crystal; system; functional; remark; result
amorphous SiO2 with 4.1 OH groups/nm²; "C atom (in a molecule with no bond to the surface; bonded to 3 H and N; one of 8 alike) of intact adsorbed Sn(NMe2)4, coverage = 0.69/nm2"; PBEsol ΔSCF on r²SCAN+rVV10 geometries; "not checked against measurements; one small patch, and a learned potential made the glass; the surface is metastable, as it has a lower form; at best metastable, as a reacted form is lower"; core-level C 1s binding-energy shift (relative to C bonded to 3 H and N in gaseous Sn(NMe2)4) 0.55 eV
single N-for-O substitution in an amorphous InGaZnO4 model obtained by cooling at 270 K ps⁻¹; n-type limit (E_F at the CBM), chemical potentials set by ½N2 and ½O2, original first shell of the O site: Zn at 1.93 Å, In at 2.06 and 2.13 Å; HISS; "a learned potential made the glass; not checked against measurements, and a related check on crystals missed; one site in one model; includes a lasting rearrangement of the glass"; formation energy (charge +1) 6.20 eV